DFT results

Q: What does DFT (r2SCAN) give for monoclinic Mn4FeGa (#8)?
A: The ρ_calc is 7.09 g cm⁻³, the decomposition energy ΔEd (compound minus competing phases) is 35 meV atom⁻¹, the E_coh per atom is 3.48 eV/atom and the electronic DOS g(EF) is 0.42 per eV per atom.

Task: estimate the DFT (r2SCAN) result for Ti4MoCo (Cmmm).
Answer: ρ_calc 6.14 g cm⁻³, decomposition energy ΔEd (compound minus competing phases) 60 meV atom⁻¹, E_coh per atom 4.97 eV/atom and electronic DOS g(EF) 0.59 per eV per atom

Task: estimate the DFT (r2SCAN) result for hexagonal GdNi2Zn3 (#191).
Answer: ρ_calc 8.57 g cm⁻³, decomposition energy ΔEd (compound minus competing phases) -16 meV atom⁻¹, E_coh per atom 3.34 eV/atom and electronic DOS g(EF) 0.61 per eV per atom

Q: What does DFT (r2SCAN) give for hexagonal Pd18Ge9F (#174) (no spin)?
A: The ρ_calc is 10.24 g cm⁻³, the E_coh per atom is 4.45 eV/atom and the electronic DOS g(EF) is 0.305 per eV per atom.